DFT results

Within DFT-r2SCAN, CaMg5 (P6/mmm, No. 191) is found to have a principal EFG component Vzz at the Ca site of 0.99 ×10²¹ V/m², a quadrupole asymmetry parameter for calcium of 0.00, an unsigned quadrupole coupling constant (QCC) of Ca of 0.977 MHz and a highest pure quadrupole resonance frequency of calcium of 0.209 MHz. Within r2SCAN+rVV10, Cs3PCl7 (P4/mbm, No. 127) is found to have a principal EFG component Vzz at the P site of -0.96 ×10²¹ V/m² and a quadrupole asymmetry parameter for phosphorus of 0.03. Within r2SCAN+U+rVV10, WHCl6 (P-1, No. 2) is found to have a principal EFG component Vzz at the W site of -29.3 ×10²¹ V/m², a quadrupole asymmetry parameter for tungsten of 0.24, a principal EFG component Vzz at the H site of 0.53 ×10²¹ V/m², a quadrupole asymmetry parameter for hydrogen of 0.25, an unsigned quadrupole coupling constant (QCC) of H of 0.037 MHz and a highest pure quadrupole resonance frequency of hydrogen of 0.030 MHz. Within DFT-r2SCAN, La2CuHfS5 (Cmc2_1, No. 36) is found to have a principal EFG component Vzz at the Cu site of 6.04 ×10²¹ V/m², a quadrupole asymmetry parameter for copper of 0.12, an unsigned quadrupole coupling constant (QCC) of Cu of 32.2 MHz, a highest pure quadrupole resonance frequency of copper of 16.1 MHz, a principal EFG component Vzz at the Hf site of -11.4 ×10²¹ V/m² and a quadrupole asymmetry parameter for hafnium of 0.15. CsNa3P4O12·4H2O (Imm2) was studied in DFT-r2SCAN, where its principal EFG component Vzz at the Cs site equals -10.8 ×10²¹ V/m², its quadrupole asymmetry parameter for cesium equals 0.95, its unsigned quadrupole coupling constant (QCC) of Cs equals 0.897 MHz, its highest pure quadrupole resonance frequency of cesium equals 0.174 MHz, its principal EFG component Vzz at the P site equals -8.44 ×10²¹ V/m² and its quadrupole asymmetry parameter for phosphorus equals 0.61. CuAu7 (Fm-3m, No. 225) was studied in DFT-r2SCAN, where its principal EFG component Vzz at the Cu site equals 0.00 ×10²¹ V/m². Within DFT-r2SCAN, HfNi4Al8 (I4/mmm, No. 139) is found to have a principal EFG component Vzz at the Hf site of 1.35 ×10²¹ V/m², a quadrupole asymmetry parameter for hafnium of 0.00, an unsigned quadrupole coupling constant (QCC) of Hf of 110 MHz, a highest pure quadrupole resonance frequency of hafnium of 23.6 MHz, a principal EFG component Vzz at the Ni site of -3.39 ×10²¹ V/m² and a quadrupole asymmetry parameter for nickel of 0.26. Sr2ZrF8 (C2/m) was studied in DFT-r2SCAN, where its principal EFG component Vzz at the Sr site equals 6.80 ×10²¹ V/m², its quadrupole asymmetry parameter for strontium equals 0.85, its unsigned quadrupole coupling constant (QCC) of Sr equals 50.2 MHz, its highest pure quadrupole resonance frequency of strontium equals 7.85 MHz, its principal EFG component Vzz at the Zr site equals 13.0 ×10²¹ V/m² and its quadrupole asymmetry parameter for zirconium equals 0.69. Within DFT-r2SCAN, YBiO4 (P2/c, No. 13) is found to have a principal EFG component Vzz at the Y site of -2.93 ×10²¹ V/m², a quadrupole asymmetry parameter for yttrium of 0.85, a principal EFG component Vzz at the Bi site of -21.2 ×10²¹ V/m², a quadrupole asymmetry parameter for bismuth of 0.03, an unsigned quadrupole coupling constant (QCC) of Bi of 216 MHz and a highest pure quadrupole resonance frequency of bismuth of 36.0 MHz. Within DFT-r2SCAN, CaRhPdAs2 (I-4m2, No. 119) is found to have a principal EFG component Vzz at the As site of 11.6 ×10²¹ V/m², a quadrupole asymmetry parameter for arsenic of 0.21, an unsigned quadrupole coupling constant (QCC) of As of 87.4 MHz and a highest pure quadrupole resonance frequency of arsenic of 44.0 MHz. Within r2SCAN+U, Tl2NpW3O12 (R-3m, No. 166) is found to have a principal EFG component Vzz at the Tl site of 1.92 ×10²¹ V/m², a quadrupole asymmetry parameter for thallium of 0.00, a principal EFG component Vzz at the W site of -16.9 ×10²¹ V/m² and a quadrupole asymmetry parameter for tungsten of 0.86. Within DFT-r2SCAN, Sc5Se2 (C2/c) is found to have a principal EFG component Vzz at the Se site of 4.34 ×10²¹ V/m² and a quadrupole asymmetry parameter for selenium of 0.50. Within DFT-r2SCAN, Ca2TiPt3Ge4 (P-4m2, No. 115) is found to have a principal EFG component Vzz at the Ca site of 1.05 ×10²¹ V/m², a quadrupole asymmetry parameter for calcium of 0.50, an unsigned quadrupole coupling constant (QCC) of Ca of 1.03 MHz, a highest pure quadrupole resonance frequency of calcium of 0.215 MHz, a principal EFG component Vzz at the Ti site of 0.78 ×10²¹ V/m² and a quadrupole asymmetry parameter for titanium of 0.00. Within r2SCAN+rVV10, RbSn2Cl5 (I4/mcm) is found to have a principal EFG component Vzz at the Rb site of 0.83 ×10²¹ V/m², a quadrupole asymmetry parameter for rubidium of 0.00, an unsigned quadrupole coupling constant (QCC) of Rb of 2.67 MHz, a highest pure quadrupole resonance frequency of rubidium of 1.34 MHz, a principal EFG component Vzz at the Sn site of 14.3 ×10²¹ V/m² and a quadrupole asymmetry parameter for tin of 0.76. Within r2SCAN+rVV10, Cs4CdSb2 (R-3m, No. 166) is found to have a principal EFG component Vzz at the Cd site of -28.2 ×10²¹ V/m², a quadrupole asymmetry parameter for cadmium of 0.00, a principal EFG component Vzz at the Sb site of 16.5 ×10²¹ V/m², a quadrupole asymmetry parameter for antimony of 0.00, an unsigned quadrupole coupling constant (QCC) of Sb of 216 MHz and a highest pure quadrupole resonance frequency of antimony of 64.9 MHz. Within DFT-r2SCAN, lanthanum indate (P6_3/mmc, No. 194) is found to have a principal EFG component Vzz at the La site of 20.4 ×10²¹ V/m², a quadrupole asymmetry parameter for lanthanum of 0.00, an unsigned quadrupole coupling constant (QCC) of La of 102 MHz, a highest pure quadrupole resonance frequency of lanthanum of 21.8 MHz, a principal EFG component Vzz at the In site of -16.8 ×10²¹ V/m² and a quadrupole asymmetry parameter for indium of 0.00. GaNb2Te4 (C2/m, No. 12) was studied in r2SCAN+rVV10, where its principal EFG component Vzz at the Ga site equals 1.92 ×10²¹ V/m², its quadrupole asymmetry parameter for gallium equals 0.26, its unsigned quadrupole coupling constant (QCC) of Ga equals 7.95 MHz, its highest pure quadrupole resonance frequency of gallium equals 4.02 MHz, its principal EFG component Vzz at the Nb site equals 3.60 ×10²¹ V/m² and its quadrupole asymmetry parameter for niobium equals 0.67. Within r2SCAN+rVV10, In2GaF5 (I4mm, No. 107) is found to have a principal EFG component Vzz at the In site of -3.34 ×10²¹ V/m², a quadrupole asymmetry parameter for indium of 0.32, an unsigned quadrupole coupling constant (QCC) of In of 62.3 MHz, a highest pure quadrupole resonance frequency of indium of 10.3 MHz, a principal EFG component Vzz at the Ga site of 1.50 ×10²¹ V/m² and a quadrupole asymmetry parameter for gallium of 0.00. Within DFT-r2SCAN, Sr2AgGa3 (Fmmm, No. 69) is found to have a principal EFG component Vzz at the Ag site of 18.0 ×10²¹ V/m² and a quadrupole asymmetry parameter for silver of 0.05. Within r2SCAN+rVV10, ordered Cs1.5K0.5TlH3 (P-3m1, No. 164) is found to have a principal EFG component Vzz at the H site of 0.38 ×10²¹ V/m², a quadrupole asymmetry parameter for hydrogen of 0.07, an unsigned quadrupole coupling constant (QCC) of H of 0.026 MHz and a highest pure quadrupole resonance frequency of hydrogen of 0.020 MHz. Nb3O7Cl (Pnma, No. 62) was studied in DFT-r2SCAN, where its principal EFG component Vzz at the Cl site equals 10.2 ×10²¹ V/m², its quadrupole asymmetry parameter for chlorine equals 0.30, its unsigned quadrupole coupling constant (QCC) of Cl equals 20.1 MHz and its highest pure quadrupole resonance frequency of chlorine equals 10.2 MHz. Within r2SCAN+rVV10, LiBa2GaSe4 (P2_1/m, No. 11) is found to have a principal EFG component Vzz at the Li site of -0.115 ×10²¹ V/m², a quadrupole asymmetry parameter for lithium of 0.07, an unsigned quadrupole coupling constant (QCC) of Li of 0.111 MHz, a highest pure quadrupole resonance frequency of lithium of 0.055 MHz, a principal EFG component Vzz at the Ga site of 1.26 ×10²¹ V/m² and a quadrupole asymmetry parameter for gallium of 0.59. Within r2SCAN+rVV10, Ca5Al2Bi6 (Pbam, No. 55) is found to have a principal EFG component Vzz at the Al site of 1.24 ×10²¹ V/m², a quadrupole asymmetry parameter for aluminum of 0.05, an unsigned quadrupole coupling constant (QCC) of Al of 4.39 MHz and a highest pure quadrupole resonance frequency of aluminum of 1.32 MHz. Within r2SCAN+rVV10, NpOBr2 (Cm, No. 8) is found to have a principal EFG component Vzz at the O site of -3.13 ×10²¹ V/m², a quadrupole asymmetry parameter for oxygen of 0.24, an unsigned quadrupole coupling constant (QCC) of O of 1.94 MHz and a highest pure quadrupole resonance frequency of oxygen of 0.575 MHz.